Calculated properties

Sr2ZrSnO6 (space group P4/m), -0.5% biaxial strain parallel to (110)
functional: DFT (PBEsol)
hole mass (harmonic mean over directions): 1.125 m_e
energy relative to the unstrained cell: 0.877 meV/atom
mean in-plane stress, positive in tension: -1.815 GPa

h-BN (space group P63/mmc), -4.5% biaxial strain in the (0001) plane, other dimensions held
functional: r2SCAN+rVV10
remark: doubtful
hole mass (harmonic mean over directions): 0.983 m_e